DFT results

According to r2SCAN, selenium dissolved at low concentration in L12 Ni₃Cu (remark: it replaces Cu; with a chemical potential of 0.0 eV for the replaced atom) has a heat of solution with respect to the pure elemental solute of 0.25 eV. At the r2SCAN with HSE06 band edges level, antisite Sr on the Mg sublattice in Sr₂MgTeO₆ (space group C2/m) shows an unpaired-spin count for q = +1 of 1 and an unpaired-spin count for q = 0 of 0.00. According to r2SCAN, the (0001) surface of LaAuSn (space group P63mc) (ending in half a plane of La over Au and, on the other side, ending in half a plane of La over Sn) has an average surface energy of 1.13 J m-2 and a mean surface stress (f_xx + f_yy)/2 (tension positive) of 0.8 N/m. At the r2SCAN+rVV10 level, AgNb₂PS₁₀ (space group C2/c) shows a heat of formation of -0.66 eV/atom. At the r2SCAN+U level, the (010) face of NiS₃O₉ (space group Cc) (outermost layer a half-occupied layer of Ni, subsurface O) shows an E − E_VBM of occupied surface states of 0.60 eV, an energy of the lowest unoccupied surface state below the CBM of 0.32 eV and an azimuthally averaged tensile surface stress of -0.1 N/m. According to r2SCAN, a vacancy on the O sublattice paired with H in an interstitial position in rutile SnO₂ (space group P4₂/mnm) (remark: the atom fills the vacancy) has a transition level (+3/+1) above E_v of 0.85 eV. At the r2SCAN level, the (111) face of B2 MnNi (outermost layer a half-occupied layer of Ni, subsurface Mn) shows a site-projected magnetic moment of the outermost Ni atoms of 0.83 μB and a site-projected magnetic moment of the outermost Mn atoms of 3.96 μB. At the r2SCAN+rVV10 with HSE06 band edges level, a vacancy on the Zn sublattice in Ag₂ZnSnTe₄ (space group I4̄) (at the allowed chemical potentials that minimize its formation energy) shows a defect formation energy ΔH_D,q (q = 0, E_F = E_V) of 1.24 eV, a defect formation energy ΔH_D,q (q = -1, E_F = E_V) of 1.28 eV and a defect formation energy ΔH_D,q (q = -2, E_F = E_V) of 1.45 eV.